Computed values

When Au$_{6}$TaMg (P4/mmm) (under biaxial strain of +2.4% in the (100) plane) is calculated with LDA, the computed bandgap energy is 0.00 eV. When Al$_{2}$Ni (C2/m) (under biaxial strain of +0.75% in the (100) plane) is calculated with r²SCAN, the maximum first-shell bond length around nickel is 2.911 angstrom and the out-of-plane strain ε$_{⊥}$ for the (100) orientation is -0.415 %. We ran r2SCAN-L on RbK5P2 (P3m1) and found that its electron band mass is 0.16 mₑ. We ran AM05 on PtPdLaGe$_{2}$ (I$\bar{4}$m2) and found that its mean atomic volume is 19.0 A^3/atom. When V2C (I4/mcm) is calculated with LDA (remark: doubtful: it includes the strain energy of another functional's geometry), the formation enthalpy is -0.41 eV/atom. Experimentally, V2C (phase not stated) has a formation enthalpy of -147.5 kJ/mol (298 K). We ran SevenNet-0 (machine-learned potential) on SrB2PtO6 (R-3) (-2.4% biaxial strain in the (0001) plane) and found that its mean atomic volume is 11.7 A^3/atom. When TiWRu3Co2Ni (I212121) (at 8 GPa) is calculated with r²SCAN, the lattice parameter a is 5.201 angstrom, the unit-cell parameter b is 5.202 angstrom, the length of lattice vector c is 14.69 angstrom, the theoretical density is 11.89 g/cm3, the average nearest-neighbor distance is 2.547 angstrom and the shortest Ru–neighbor distance in the first coordination shell is 2.554 angstrom. When Mo$_{4}$ZrHfO$_{16}$ (C2/m) (uniaxial strain ε = +3% along [100]) is calculated with PBEsol, the mean atomic volume is 16.7 A^3/atom. When L12 Pt$_{3}$Ti is calculated with PBEsol (remark: doubtful), the DOS within ~0.2 eV of E$_{F}$ is 0.443 states/eV per atom and the mean magnitude of the group velocity on the Fermi surface is 2.440 10⁵ m/s. When SiSn (I$\bar{4}$) (under biaxial strain of -1.6% in the (001) plane) is calculated with HSE06, the out-of-plane strain ε$_{⊥}$ for the (001) orientation is 1.280 %. We ran PBEsol on Y4CoRh5Sn4 (Pm) and found that its theoretical density is 8.587 g/cm3, its average nearest-neighbor distance is 2.756 angstrom, its lattice parameter a is 7.906 angstrom, its unit-cell parameter b is 4.586 angstrom, its length of lattice vector c is 7.947 angstrom and its lattice parameter β (conventional cell) is 109.6 °. We ran PET-OMat-S (machine-learned potential) on Ni$_{3}$Ag$_{7}$ (C2/m) and found that its K$_{0}$ is 106 GPa. When HfTi2Se6 (C2/m) is calculated with r2SCAN+D3(BJ), the mean bond length between the Hf site and its 6 nearest neighbours is 2.640 angstrom. We ran r²SCAN on Zr$_{2}$HfC$_{2}$ (Immm) and found that its DOS within ~0.2 eV of E$_{F}$ is 0.420 states/eV per atom, its Hill shear modulus is 114.2 GPa, its Hill Young's modulus E$_{H}$ is 280.3 GPa, its ν (Hill average) is 0.227, its v$_{L}$ (polycrystal) is 6.250 km s⁻¹ and its transverse elastic wave velocity in the polycrystal is 3.713 km s⁻¹. When CaIn2SiO6 (Cc) (-3.6% biaxial strain in the (001) plane, other dimensions held) is calculated with r2SCAN0, the computed bandgap energy is 5.19 eV. When Pt$_{6}$IrMn (I4/mmm) is calculated with HSE06, the computed bandgap energy is 0.00 eV. We ran v2-sregTM on wurtzite GaAs (+5.4% [0001]/[1$\bar{1}$00] shear strain) and found that its electron band mass is 0.05 mₑ. Measurements on unstrained GaAs (cubic (Td), F-43m) find an electron mass of 0.066 m_e (single crystal). When Pb3Se4 (C2/m) is calculated with PBEsol, the formation enthalpy is -0.30 eV/atom. We ran GFN1-xTB (tight binding) on Pb4SnSeTe4 (I4/mmm) and found that its C$_{44}$ is 15.74 GPa, its ν (Hill average) is 0.282, its v$_{L}$ (polycrystal) is 4.241 km s⁻¹, its transverse elastic wave velocity in the polycrystal is 2.337 km s⁻¹ and its Θ$_{D}$ (elastic) is 253.8 K. When Ru6CuRhAl16 (C2/m, monoclinic) is calculated with r²SCAN, the shortest Cu–neighbor distance in the first coordination shell is 2.567 angstrom and the maximum first-shell bond length around copper is 3.167 angstrom. We ran PBEsol on VNi7Ge2 (I4/mmm) (at 6 GPa) and found that its DOS within ~0.2 eV of E$_{F}$ is 0.431 states/eV per atom. We ran HSE06 on LiSe (Cmce) and found that its theoretical density is 3.623 g/cm3, its average nearest-neighbor distance is 2.512 angstrom, its lattice parameter a is 7.492 angstrom, its unit-cell parameter b is 7.296 angstrom, its length of lattice vector c is 5.763 angstrom and its first-shell ⟨d⟩ at the Se site is 2.411 angstrom. When Mg2Zn4Se5Te (Cm) (+1% biaxial strain in the (100) plane) is calculated with PBEsol, the electron band mass is 0.11 mₑ. When Pt$_{2}$Te (P6$_{3}$/mmc) is calculated with PBEsol, the C$_{33}$ is 229.2 GPa, the C$_{44}$ is 62.85 GPa, the ν (Hill average) is 0.380, the v$_{L}$ (polycrystal) is 3.936 km s⁻¹, the transverse elastic wave velocity in the polycrystal is 1.733 km s⁻¹ and the Θ$_{D}$ (elastic) is 217.6 K.